Calculated properties

formula & symmetry & case & method & remark & result & experimental value \\
\hline
IrBiTe & P213 & - & r2SCAN & - & Poisson's ratio (Voigt–Reuss–Hill average) 0.243; longitudinal wave speed cL in a polycrystal 4.213 km s⁻¹; vt (polycrystal) 2.456 km s⁻¹; Debye characteristic temperature from elastic data 282.6 K & - \\
La₂CoSn & R3m, rhombohedral & - & r2SCAN & without LO-TO splitting & maximum zone-center phonon frequency (no LO-TO splitting) 182 cm⁻¹ & - \\
CaZnAl & P4/nmm & - & LDA & - & electronic density of states near the Fermi level (within about 0.2 eV) 0.499 states/eV per atom & - \\
LaInSe₂ & Pmn2₁, orthorhombic & - & r2SCAN & - & effective mass of electrons 2.24 m_0 & - \\
FeRu₃ & C2/m, monoclinic & - & MACE-MPA-0 (machine-learned potential) & not the ground state & formation energy per atom 0.1 eV/atom & - \\
TaWMo₂P₄ & Fmm2, orthorhombic & - & PET-OMat-S (machine-learned potential) & - & lowest ω_opt(Γ) (< 0 if imaginary) 113.6 cm⁻¹ & - \\
Zn4SeS2Te & I-4 & +2% biaxial strain in the (100) plane, other dimensions held & PET-MAD-S 1.6 (machine-learned potential) & - & total energy per atom referenced to zero strain 7.611 meV/atom; mean in-plane stress (negative in compression) 2.567 GPa & - \\
Ta₂TiSi₃C₆ & P3m1, trigonal & - & PBEsol+DMFT & - & calculated Eg 0.0 eV & - \\
Ca₂CdO₃ & Immm, orthorhombic & - & SevenNet-0 (machine-learned potential) & without LO-TO splitting & maximum zone-center phonon frequency (no LO-TO splitting) 393 cm⁻¹ & - \\
AgCu₄In & F4̄3m, cubic & - & SevenNet-0 (machine-learned potential) & - & longitudinal wave speed cL in a polycrystal 4.095 km s⁻¹; vt (polycrystal) 1.733 km s⁻¹; Debye characteristic temperature from elastic data 239.6 K & - \\
IrPt₂Zn & P4/mmm, tetragonal & - & PET-MAD-S 1.6 (machine-learned potential) & without LO-TO splitting & maximum zone-center phonon frequency (no LO-TO splitting) 198 cm⁻¹ & - \\
FrCsAgGaF₆ & F4̄3m, cubic & - & r2SCAN & - & theoretical density 6.208 g/cc; mean NN distance 2.219 Å; lattice constant a 8.848 Å; average bond length from Fr to its 12 closest atoms 3.143 Å; average bond length from Cs to its 12 closest atoms 3.143 Å & - \\
RbLuTe2 & P63/mmc & - & HSE06 & - & calculated Eg 2.1 eV & - \\
Ti₂InN & C2/m, monoclinic & - & PBEsol & - & electronic density of states near the Fermi level (within about 0.4 eV) 0.579 states/eV per atom & - \\
HgSb₂S₄ & C2/m, monoclinic & - & HSE06+D3(BJ) & - & formation energy per atom -0.4 eV/atom & - \\
Ta₄VN₅ & P6̄m2, hexagonal & - & PBEsol & - & calculated Eg 0.0 eV & - \\
B7P2Bi3Sb2 & R3m & at 7.5 GPa & TASK & - & calculated Eg^dir 0.431 eV & - \\
Lu₂CuAu & Fm3̄m, cubic & - & r2SCAN & - & calculated Eg 0.0 eV & - \\
Au₂CdSnTe₄ & I4̄2m, tetragonal & - & PBEsol & - & lowest ω_opt(Γ) (< 0 if imaginary) 18.03 cm⁻¹ & - \\
Ba₄N₂HI & R3̄m, rhombohedral & +2.25% [0001] uniaxial strain, lateral dimensions fixed & PBEsol & doubtful & ε∞ (isotropic average) 6.478; n∞ (orientational average) 2.545 & - \\
TlNa2CuO2 & I4mm & - & PET-MAD-S 1.6+D3(BJ) (machine-learned potential) & - & average volume per atom 16 Å3/atom & - \\
InAl₅P₃N₃ & P3m1, trigonal & - & PBEsol & - & bulk modulus B0 111 GPa & - \\
Sc₃In₂GaN₆ & P3m1, trigonal & strained +1.12% in shear between [11̄00] and [0001] & PBEsol & doubtful & static dielectric constant 13 & - \\
SrLa₂Hg₃ & P4/mmm, tetragonal & - & PBEsol & - & formation energy per atom -0.6 eV/atom & - \\
MgHf₃O₄ & Pm3̄m, cubic & - & HISS & without LO-TO splitting & maximum zone-center phonon frequency (no LO-TO splitting) 421 cm⁻¹ & - \\
VW₃ & P4/mmm, tetragonal & - & r2SCAN & - & electronic density of states near the Fermi level (within about 0.2 eV) 0.357 states/eV per atom; Fermi-surface average of vF 7.244 10⁵ m/s; ħω_p (directional average) 6.465 eV; in-plane Drude plasma frequency 6.398 eV; bare c-axis plasma frequency ωp,c 6.597 eV; (ρλ)_avg over directions 10.56 10⁻¹⁶ Ω m² & - \\
Ag2InAlS2Se2 & P1 & - & r2SCAN & without LO-TO splitting & maximum zone-center phonon frequency (no LO-TO splitting) 421 cm⁻¹ & - \\
CsCl-type CoGa & - & +3% biaxial strain in (111), no Poisson relaxation & PBEsol & - & calculated Eg 0.0 eV & - \\
SrMgGa₃ & I4̄m2, tetragonal & - & revTPSS & - & electronic density of states near the Fermi level (within about 0.2 eV) 0.265 states/eV per atom & - \\
RuIr₅ & Cmmm, orthorhombic & +3% biaxial strain in (001), no Poisson relaxation & PBEsol & - & electronic density of states near the Fermi level (within about 0.2 eV) 0.953 states/eV per atom; total energy per atom referenced to zero strain 63.27 meV/atom; mean in-plane stress (negative in compression) 22.36 GPa & - \\
MnO & Cmc2₁, orthorhombic & - & PBEsol & - & theoretical density 4.921 g/cc; mean NN distance 1.975 Å; lattice constant a 3.306 Å; b-axis length 5.302 Å; c lattice constant 5.463 Å; mean Mn-site bond distance (CN = 4) 1.988 Å & MnO (manganosite, Fm-3m): density = 5.46 g/cm³ \\
Ga2S2Se & Imm2 & - & r2SCAN & - & average volume per atom 23 Å3/atom & - \\